DFT results

Task: estimate the r2SCAN result for Au substituting for Pd in Pd3In7 (Im-3m) (1-in-12 replacement) (remark: doubtful).
Answer: ΔE_sub 0.72 eV

Q: What does PBEsol give for Al substituting for Ge in Cr4InGeC2 (P-6m2) (1-in-4 replacement)?
A: The ΔE_sub is -0.07 eV.

Q: What does r2SCAN give for As substituting for Ge in thortveitite-type Sc2Ge2O7 (1-in-8 replacement) (remark: doubtful: two programs disagree under PBEsol)?
A: The ΔE_sub is 3.19 eV.

Task: estimate the optB88-vdW result for Cd substituting for Ag (next to 9 Ag and 5 Sc) in Sc2Ag3 (I4/mmm) (1-in-15 replacement) (remark: doubtful: it includes the strain energy of another functional's geometry).
Answer: ΔE_sub 0.15 eV